Computed values

crystal; symmetry; system; method; remark; result
FePS; P21/c; (010) surface, ending in PS over 2 Fe, from the bulk band edges; HSE06 hybrid DFT; -; EA 4.7 eV
HfO4Zr; Pc, monoclinic; Ta–Y complex (Ta_Hf–Y_Zr), ordered alloy phase; HSE06 hybrid DFT; some electrons of Ta_Hf–Y_Zr(-3) may be the host's own; total magnetic moment in charge state -3 1 μB
CdCu2GeS2Te2; C2, monoclinic; Ni replacing Cu; HSE06 hybrid DFT; -; "(+/0) level relative to the valence band maximum 0.32 eV; (+/0) level's depth below the conduction band minimum 0.73 eV"
B2Mo2Ru; Pnnm, orthorhombic; dilute Cr dopant; r2SCAN meta-GGA; "it replaces Mo; with a chemical potential of -0.34 eV for the replaced atom"; solution energy E_sol (elemental solute reference) -0.01 eV
SrSb2; P21/m; Sb and Sr on each other's sites, charge: 0; r2SCAN+rVV10; -; total energy change on exchanging the positions of two nearby atoms 2.34 eV
Ba2ScO3F; I4mm; Sc vacancy; r2SCAN with HSE06 band edges; -; emission linewidth at 300 K for electron capture by the -2 charge state 0.49 eV
CoGeTe; Pbca, orthorhombic; missing Te atom; r2SCAN with HSE06 band edges; -; "no-phonon line energy for electron trapping by the defect in charge state +1 0.51 eV; relaxation energy for electron capture in charge state +1 0.07 eV; peak emission energy E_em for electron capture at charge +1 (if radiative) 0.44 eV; emission linewidth at 300 K for electron capture by the +1 charge state 0.14 eV"
KLaNaNbO5; P4/nmm, tetragonal; missing K atom, growth conditions most conducive to defect formation; r2SCAN with HSE06 band edges; further charges may be stable; formation energy with the Fermi level at midgap 0.08 eV